DFT results

| Compound | Method | Remark | Reaction threshold energy from thermochemistry at 0 K [eV] |
|---|---|---|---|
| the gas-phase dissociative electron attachment e⁻ + AlOCl → AlCl + O⁻ | PBE0-D3(BJ)//ωB97X-D3(BJ) | not checked against measurements | 2.78 |